Calculated properties

* KSbS2 in C2/c, (001) surface, 14.8 Å film: PBE+D3(BJ) (remark: doubtful: it includes the strain energy of another functional's geometry) surface energy 0.30 J/m²
* MnP-type PdSi in Pnma, (001) surface plane, t_film = 9.1 Å: DFT (PBE) (remark: doubtful: it includes the strain energy of another functional's geometry) surface energy 1.54 J/m²
* NiSi2 in P-3m1, (0001) surface plane, t_film = 10.6 Å: DFT (PBEsol) surface energy 1.75 J/m²
* CeLaAl2Si2 in Imm2, (010) surface, 4.3 Å film: DFT (PBE) surface energy 1.17 J/m²